compound & space group & functional & remark & formation energy per atom [eV per atom] \\
\hline
SSe3Te2Y4 & C2 & LDA & doubtful: it includes the strain energy of another functional's geometry & -1.8 \\
F7LuNaY & Amm2 & PBEsol & - & -3.8 \\
MgRh4Sc & F-43m & PBEsol & - & -0.5 \\
NiPZn & P4/nmm & OFR2 & - & -0.3 \\
CdHgTe2 & P3m1 & r2SCAN+SOC & doubtful: it includes the strain energy of another functional's geometry & -0.4 \\
ordered Hf0.5Ti0.5Se2 & P2_1 & r2SCAN & - & -1.2 \\
Ba5O15Sb4 & P-3m1 & r2SCAN & - & -2.3 \\
Al3As2InN2 & P3m1 & PBEsol & - & -0.3 \\
L12 CrPd3 & - & HSE06 & doubtful & -0.3 \\
HfPtNiAl & F-43m & LDA & - & -0.8 \\
Au2Co4MgMnN2 & I4/mmm & HSE06 & - & -0.3 \\
NbTi2C2 & R-3m & PET-OMAD-S (machine-learned potential) & - & -0.8 \\
AuIrSe2 & R-3m & vdW-DF-C09 & - & 0.1 \\
Cs2ZnPbCl6 & Fm-3m & PBEsol+D3(BJ) & doubtful: it includes the strain energy of another functional's geometry & -1.8 \\
F14NbSr2Ta & Pm & LDA & doubtful: it includes the strain energy of another functional's geometry & -3.7 \\
CuP2Y & I-4m2 & HSE06 & doubtful: it includes the strain energy of another functional's geometry & -0.9 \\
Pb5Se7 & C2/m & PBEsol & - & -0.3 \\
Bi2Te5 & C2/m & rVV10 & - & 0.0 \\
CdMgSTe3Zn2 & Pm & r2SCAN & - & -0.8 \\
S4VW & Amm2 & rVV10 & - & -0.9 \\
Cs4PbSb4Sn & I222 & rev-vdW-DF2 & - & -0.4 \\
AlSb6Sc5 & R3 & PBEsol & - & -0.5 \\
CdLi2S3SeSn & Cm & HSE06 & - & -1.0 \\
Ge2Si & I4/mcm & PBEsol & - & 0.3 \\